DFT results

[r2SCAN+rVV10] Hf(NMe2)4 adsorbed on hydroxylated anatase TiO2(001), with 4.7 terminal OH per nm², molecular adsorption, coverage 0.78 nm⁻² (remark: not checked against measurements; the real surface's reconstruction is left out; at best metastable, as a reacted form is lower in r2SCAN+rVV10): Ead (negative values indicate attraction to the surface) = -2.13 eV
[RPA+rSE@PBEsol//r2SCAN+rVV10] TiCl4 bound to hydroxylated monoclinic ZrO2(-111), areal density of bridging OH 4.5/nm², molecular adsorption, coverage 0.75 nm⁻² (remark: not checked against measurements; a bond of the surface opens): Ead (negative values indicate attraction to the surface) = -2.84 eV
[rev-vdW-DF2] Si2H6 adsorbed on Ru(0001) precovered with 1.9 acac per nm², 1.59 nm² cell, acac: acetylacetonate (remark: this method missed its lab check on clean surfaces; an adsorbate has partly split; it may split as it lands): adsorption energy, with more negative values meaning stronger binding = -4.64 eV
[RPA@PBEsol//r2SCAN+rVV10] MeNH2 adsorbed on Si(100)-(2×1), with one OH and one H on each dimer, and every OH on the same side of the row, molecular adsorption, coverage 0.85 nm⁻² (remark: not checked against measurements): Ead (negative values indicate attraction to the surface) = -0.64 eV
[optB88-vdW//rev-vdW-DF2] AlH2(CH2CHCH2) adsorbed on Al/Ni-terminated NiAl(110) (remark: the same calculation in rev-vdW-DF2 missed its lab check): adsorption energy, with more negative values meaning stronger binding = -2.07 eV, formation energy with Al(s), CH4(g) and H2(g) as reference states = 1.84 eV
[RPA@PBEsol//r2SCAN+rVV10] SiH4 adsorbed on α-quartz SiO2(10-10) with 7.6 vicinal silanols per nm², molecular adsorption, coverage 0.76 nm⁻² (remark: not checked against measurements): Ead (negative values indicate attraction to the surface) = -0.13 eV
[RPBE-D3//r2SCAN+rVV10] HNMe2 adsorbed on fluorinated wurtzite ZnO(10-10), with 11.9 F per nm², coverage 0.75 per nm², intact (remark: not checked against measurements; the surface is metastable, as it has a lower form; a bond of the surface opens): Ead (negative values indicate attraction to the surface) = -1.47 eV
[RPA+rSE@PBEsol//r2SCAN+rVV10] AlMe3 adsorbed on bare monoclinic HfO2(-111), molecular adsorption, coverage 0.76 nm⁻² (remark: not checked against measurements; counts from the monomer, though the vapour can be largely dimers): Ead (negative values indicate attraction to the surface) = -2.26 eV
[rev-vdW-DF2//r2SCAN+rVV10] HBr on the hydroxylated (0001) face of alpha-phase Al2O3 bearing 15.3 bridging OH nm⁻², molecular adsorption, coverage 0.73 nm⁻² (remark: not checked against measurements; at best metastable, as a reacted form is lower in r2SCAN+rVV10): Ead (negative values indicate attraction to the surface) = -0.33 eV
[ωB97M-V//r2SCAN+rVV10] CHF3 adsorbed on hydroxylated bixbyite Y2O3(111), with 3.1 bridging OH per nm², coverage 0.52 per nm², intact (remark: not checked against measurements): Ead (negative values indicate attraction to the surface) = -0.59 eV
[HSE06-D3//r2SCAN+rVV10] TiCl4 on the bare GaAs(110) surface, molecular adsorption, coverage 0.74 nm⁻² (remark: the same calculation in r2SCAN+rVV10 missed its lab check): Ead (negative values indicate attraction to the surface) = -1.28 eV
[RPBE//rev-vdW-DF2] Ru(acac)3 adsorbed on Al-terminated RuAl(100) precovered with 1.2 acac per nm², 1.61 nm² cell, acac: acetylacetonate (remark: the same calculation in rev-vdW-DF2 missed its lab check on clean surfaces): adsorption energy, with more negative values meaning stronger binding = -0.52 eV, adsorption energy difference from the bare surface (positive if weaker) = 0.35 eV
[r2SCAN+rVV10//rev-vdW-DF2] SiClF3/Mo5Si3(110) (Si-terminated) (remark: the same calculation in rev-vdW-DF2 missed its lab check): adsorption energy, with more negative values meaning stronger binding = -0.31 eV, ΔE_form (ref. HF(g), SiH4(g), HCl(g), H2(g)) = -5.28 eV
[rev-vdW-DF2] Mo(CO)6* on Mo(111) (remark: this method missed its lab check): adsorption energy, with more negative values meaning stronger binding = -4.41 eV, reaction energy to form it from solid molybdenum and gaseous CH4, H2O and H2 = 7.02 eV
[rev-vdW-DF2] N2H4 adsorbed on Ir(111) precovered with 3.1 acac per nm², 1.61 nm² cell, acac: acetylacetonate (remark: this method missed its lab check on clean surfaces; the layer rearranges into a higher form than its reference, and a lower one may exist; the layer has a lower arrangement that the search missed; the search may have missed a lower arrangement of the layer): adsorption energy, with more negative values meaning stronger binding = -1.60 eV
[r2SCAN+rVV10] ZnEt2 adsorbed on diamond(100)-(2×1), with one H on each dimer atom, molecular adsorption, coverage 0.99 nm⁻² (remark: not checked against measurements): Ead (negative values indicate attraction to the surface) = -0.51 eV
[r2SCAN+rVV10//rev-vdW-DF2] CH3C(CH3)O* on Rh(111) (remark: the same calculation in rev-vdW-DF2 missed its lab check; the slab's lower magnetic state isn't used): adsorption energy, with more negative values meaning stronger binding = -1.21 eV, E_f [CH4(g)/H2O(g)/H2(g) reference] = 2.02 eV
[rev-vdW-DF2//r2SCAN+rVV10] AlEt3 adsorbed on bare rutile SnO2(110), molecular adsorption, coverage 0.78 nm⁻² (remark: not checked against measurements; the gap nearly closes, so it's sensitive to the cell and method; depends on the slab's thickness; counts from the monomer, though the vapour can be largely dimers; at best metastable, as a reacted form is lower in r2SCAN+rVV10): Ead (negative values indicate attraction to the surface) = -2.32 eV
[r2SCAN+rVV10] F2 on Cl-terminated Si0.5Ge0.5(100)-(2×1), with one Cl per dimer atom, molecular adsorption, coverage 0.82 nm⁻² (remark: not checked against measurements; one random arrangement of the alloy; at best metastable, as a reacted form is lower in r2SCAN+rVV10): Ead (negative values indicate attraction to the surface) = -0.15 eV
[rev-vdW-DF2] CH3NCH2 on the Si-terminated C49-TiSi2(021) surface (a < c < b) (remark: this method missed its lab check): adsorption energy, with more negative values meaning stronger binding = -1.69 eV, E_f [CH4(g)/NH3(g)/H2(g) reference] = 1.41 eV
[r2SCAN+rVV10] MeCHO adsorbed on bare RuO2(110), molecular adsorption, coverage 0.85 nm⁻² (remark: this method missed its lab check; the slab's magnetism is unchecked; the slab's magnetism is probably much exaggerated): Ead (negative values indicate attraction to the surface) = -1.83 eV
[RPBE-D3//r2SCAN+rVV10] O2 on non-crystalline Si3N4 with surface densities of 4.3 NH2 and 4.3 NH per nm², molecular adsorption, coverage 0.86 nm⁻² (remark: not checked against measurements; one small patch, and a learned potential made the glass; the surface is metastable, as it has a lower form; at best metastable, as a reacted form is lower in r2SCAN+rVV10): Ead (negative values indicate attraction to the surface) = -0.15 eV
[RPBE//rev-vdW-DF2] cyclo-[CH2CH2CH2CHCH] on Al-terminated Al3Ti(110) (remark: the same calculation in rev-vdW-DF2 missed its lab check): adsorption energy, with more negative values meaning stronger binding = 0.14 eV, formation energy referenced to gas-phase CH4 and H2 = 5.51 eV
[r2SCAN+rVV10] Si(OEt)4 adsorbed on bare Cu(111), molecular adsorption, coverage 0.67 nm⁻² (remark: this method missed its lab check): Ead (negative values indicate attraction to the surface) = -1.34 eV